Computed values

Mg4PbGe (P4/mmm) by DFT-LDA => energy of mixing from Mg2Pb and Mg2Ge in the Fm-3m structure 19.5 meV/atom